Calculated properties

| compound | space group | theory | remark | B/G ratio | longitudinal speed of sound [km s⁻¹] | vt [km s⁻¹] | mean sound speed [km s⁻¹] | Debye temperature [K] | minimal lattice thermal conductivity (k_min) [W m-1 K-1] | experimental value |
|---|---|---|---|---|---|---|---|---|---|---|
| La2CoFeO6 | R-3 | r2SCAN+U | - | 2.17 | 6.42 | 3.43 | 3.83 | 504 | 1.4 | - |
| YPt4Al | Cmmm | r2SCAN | metallic, and in good metals electrons carry most of the heat | 2.93 | 4.37 | 2.12 | 2.38 | 273 | 0.71 | - |
| LaCo6Si4 | P-6m2 | r2SCAN | metallic, and in good metals electrons carry most of the heat | 1.64 | 6.55 | 3.80 | 4.22 | 539 | 1.5 | - |
| RbGdS2 | R-3m | r2SCAN+rVV10 | - | 1.63 | 4.31 | 2.51 | 2.78 | 274 | 0.57 | - |
| MgNiRuGe | F-43m | r2SCAN | metallic, and in good metals electrons carry most of the heat | 2.69 | 5.62 | 2.80 | 3.14 | 396 | 1.1 | - |
| Sr3Mn2TaO9 | P-3m1 | r2SCAN+U | - | 1.61 | 7.05 | 4.10 | 4.55 | 592 | 1.6 | - |
| CsNa3Li12Ge4O16 | I4/m | r2SCAN | - | 1.94 | 5.93 | 3.28 | 3.65 | 486 | 1.4 | - |
| BaZnO2 | P3121 | r2SCAN | - | 2.56 | 4.94 | 2.50 | 2.81 | 326 | 0.84 | - |
| CdGeO3 | C2/c | r2SCAN | - | 2.67 | 5.22 | 2.61 | 2.93 | 370 | 1.0 | CdGeO3 (garnet): longitudinal speed of sound 5.77 km/s (polycrystal, sample density 6.50 g/cm3), transverse speed of sound 2.95 km/s (polycrystal, sample density 6.50 g/cm3) |
| Hf3Zr2 | Cmcm | r2SCAN | metallic, and in good metals electrons carry most of the heat | 1.95 | 4.10 | 2.26 | 2.52 | 264 | 0.60 | - |
| MgHgSe2 | C2/m | r2SCAN+rVV10 | - | 1.93 | 2.95 | 1.63 | 1.82 | 187 | 0.41 | - |
| Y3Co2Ge4 | C2/m | r2SCAN | metallic, and in good metals electrons carry most of the heat | 1.62 | 5.18 | 3.01 | 3.34 | 374 | 0.88 | - |
| La11Ni4In9 | Cmmm | r2SCAN | metallic, and in good metals electrons carry most of the heat | 1.98 | 3.58 | 1.97 | 2.19 | 217 | 0.46 | - |
| perovskite Mn2CrSbO6 | - | r2SCAN+U | - | 2.06 | 7.34 | 3.98 | 4.44 | 601 | 1.8 | - |
| CaB2S4 | P21/c | r2SCAN | - | 1.81 | 5.95 | 3.36 | 3.73 | 425 | 1.0 | - |
| Ba3YIr2O9 | P63/mmc | r2SCAN | metallic, and in good metals electrons carry most of the heat | 2.86 | 4.99 | 2.44 | 2.74 | 334 | 0.92 | - |
| La2ReO5 | I4/m | r2SCAN | - | 2.37 | 5.49 | 2.85 | 3.19 | 384 | 1.0 | - |
| CaTaRh2 | P4/mmm | r2SCAN | metallic, and in good metals electrons carry most of the heat | 2.42 | 4.43 | 2.29 | 2.56 | 289 | 0.72 | - |
| TaWSeS3 | Pm | r2SCAN+rVV10 | metallic, and in good metals electrons carry most of the heat | 1.53 | 3.68 | 2.18 | 2.41 | 267 | 0.62 | - |
| Ba3SbP | Cmmm | r2SCAN+rVV10 | - | 2.36 | 3.17 | 1.65 | 1.85 | 159 | 0.30 | - |
| CuAsOSe | P21 | r2SCAN | - | 1.54 | 2.97 | 1.75 | 1.94 | 218 | 0.51 | - |
| NiTa4S8 | P63/mmc | r2SCAN | metallic, and in good metals electrons carry most of the heat | 1.39 | 4.70 | 2.85 | 3.15 | 359 | 0.85 | - |
| Ba2PtF6 | Cmce | r2SCAN | - | 4.96 | 3.63 | 1.45 | 1.64 | 185 | 0.52 | - |
| Zr3Al3C5 | P63/mmc | r2SCAN | metallic, and in good metals electrons carry most of the heat | 1.24 | 9.11 | 5.68 | 6.26 | 809 | 2.1 | - |
| Pd8Ge | I4/mmm | r2SCAN | metallic, and in good metals electrons carry most of the heat | 6.15 | 4.40 | 1.61 | 1.83 | 221 | 0.70 | - |
| monoclinic Dy2O3 | C2/m | r2SCAN | - | 2.26 | 5.31 | 2.80 | 3.13 | 390 | 1.1 | Dy2O3 (Mn2O3 type, Ia-3): longitudinal speed of sound 5.382 km/s (polycrystal, 298 K, resonance), transverse speed of sound 2.809 km/s (polycrystal, 298 K, resonance), Debye temperature 377.9 K (polycrystal, 298 K, from elastic constants) |
| La4GeAsSe2 | P2/m | r2SCAN+rVV10 | metallic, and in good metals electrons carry most of the heat | 1.70 | 4.49 | 2.58 | 2.86 | 277 | 0.57 | - |
| VCr3Al | Cm | r2SCAN | metallic, and in good metals electrons carry most of the heat | 1.13 | 6.56 | 4.18 | 4.60 | 576 | 1.5 | - |
| Mg8AgAu2 | Immm | r2SCAN | metallic, and in good metals electrons carry most of the heat | 3.44 | 3.95 | 1.81 | 2.04 | 225 | 0.58 | - |
| YAg3Te3 | R-3 | r2SCAN+rVV10 | - | 2.41 | 3.09 | 1.60 | 1.79 | 177 | 0.39 | - |
| TiCu5Ga2 | P4/mmm | r2SCAN | metallic, and in good metals electrons carry most of the heat | 3.61 | 4.95 | 2.23 | 2.51 | 320 | 0.96 | - |
| HfNbCAs | P63mc | r2SCAN | metallic, and in good metals electrons carry most of the heat | 1.49 | 6.17 | 3.67 | 4.07 | 491 | 1.2 | - |